{"compound": "Sn2Si2CGe3", "space_group": "Amm2", "system": "P = 8 GPa", "method": "PBEsol", "lowest optical phonon frequency at Γ (imaginary shown as negative) [1/cm]": 15.80}